Calculated properties

Compound; Space group; Theory; Result
Sr3Ag4Zn2; #12; r²SCAN; "optical reflectivity R at 450 nm 69 %; optical reflectivity R at 550 nm 66 %; optical reflectivity R at 633 nm 63 %; optical reflectivity R at 650 nm 63 %"
BaAg2O2; I41/amd; r²SCAN; "m*_DOS (electrons) 1.4 m_0; effective density of states at the conduction band edge at room temperature 3.9e+19 cm⁻³; energy separation between the two lowest conduction bands 0.38 eV; mh 1.6 m_0; hole density-of-states effective mass 2.6 m_0; 300 K effective density of valence-band states NV 1.1e+20 cm⁻³"
C6H16N2O6; #4; r²SCAN+rVV10; "shear modulus μ 7.8 GPa; modulus of elasticity 21.0 GPa; Poisson's coefficient ν 0.34; density ρ 1.47 g/cc; incompressibility K 21.6 GPa; A^U 1.3"
In2USe3; #12; r²SCAN+rVV10; total magnetic moment per atom 0.34 μB/atom
K2GeSeS2; C2/m; r²SCAN+rVV10; energy offset between the first and second valence bands 0.20 eV
Ag3Zn2Al2; P-1; r²SCAN; "ε1 at 633 nm -21; optical dielectric constant (imaginary part, 633 nm) 24"
C13H14O3; #2; r²SCAN+rVV10; "elastic constant C11 16.7 GPa; elastic constant C12 9.2 GPa; elastic constant C13 8.9 GPa; elastic constant C22 17.6 GPa; elastic constant C23 9.3 GPa; elastic constant C33 18.3 GPa"
BaMn3O6; #12; HSE06; calculated band gap 0.00 eV
C28H28CuN14; #2; r²SCAN+rVV10 shifted to the HSE06 gap; "photon energy at which the direct absorption coefficient reaches 1 μm⁻¹ 4.89 eV; calculated offset of the absorption onset above the band gap 1.49 eV; photon energy at which the direct absorption coefficient reaches 10 μm⁻¹ 6.01 eV; direct contribution to the absorption coefficient at 589 nm 0.00 per μm; theoretical maximum power conversion efficiency of a 0.5 μm thick solar cell from direct absorption 0.1 %"
vanadium(IV) telluride; #187; r²SCAN+rVV10; nearest-neighbour V–Te distance 2.71 Å
FrOsF6; #166; r²SCAN; "average volume of francium atoms by Bader partitioning 40.4 Å^3; average volume of osmium atoms by Bader partitioning 10.5 Å^3; average volume of fluorine atoms by Bader partitioning 17.2 Å^3"
SrCu2Zn; #160; r²SCAN; "Drude plasma frequency 5.89 eV; rms Fermi velocity ⟨v_F²⟩^(1/2) 7.86 ×10⁵ m/s; product of resistivity and mean free path 12.1 ×10⁻¹⁶ Ω m²; minimum plasma frequency 3.37 eV; largest principal plasma frequency 6.81 eV; resistivity × MFP along the best axis 9.51 ×10⁻¹⁶ Ω m²"
KLaSe4; #125; r²SCAN+rVV10; "E above hull 5 meV atom⁻¹; E_coh 4.08 eV atom⁻¹; density ρ 4.81 g/cc"
BaBiBr; P21/m; r²SCAN+rVV10; volume per atom 35.2 A^3/atom
V6Ru5Pt; #65; r²SCAN; "nearest-neighbour V–Ru distance 2.57 Å; nearest-neighbour V–Pt distance 2.64 Å"
Zn5Al; #123; r²SCAN; ΔEf 0.03 eV atom⁻¹
CoNi4Rh2Ir; #10; r²SCAN; "Drude plasma frequency 5.90 eV; rms Fermi velocity ⟨v_F²⟩^(1/2) 4.12 ×10⁵ m/s; product of resistivity and mean free path 6.70 ×10⁻¹⁶ Ω m²; minimum plasma frequency 4.59 eV; largest principal plasma frequency 7.00 eV; resistivity × MFP along the best axis 4.91 ×10⁻¹⁶ Ω m²"
dicerium trioxide; #206; r²SCAN+U; net magnetization 0.26 T
Rb2CaBe2S4; #12; r²SCAN; conduction-band effective mass 0.65 m_0
C28H22Cl2N2; #2; HSE06; "calculated lowest direct bandgap 2.17 eV; calculated Eg (with SOC) 1.92 eV"
C28H24N8O10Zn; #2; r²SCAN+rVV10; "nearest-neighbour O–H distance 0.97 Å; nearest-neighbour N–H distance 1.03 Å; nearest-neighbour C–H distance 1.08 Å; nearest-neighbour C–O distance 1.23 Å; nearest-neighbour C–N distance 1.33 Å; nearest-neighbour C–C distance 1.37 Å"
Ti3Cu3Ga2; #47; r²SCAN; "Bader partial charge averaged over Ti sites 1.16 e; Bader partial charge averaged over Cu sites -0.65 e; Bader partial charge averaged over Ga sites -0.77 e"
TiIrAu; #12; r²SCAN; "L* value 79; redness (a*) 0.00; b* value 4; chroma (C*ab) 4"
CuAu2ZnAl; #11; r²SCAN; volume per atom 15.2 A^3/atom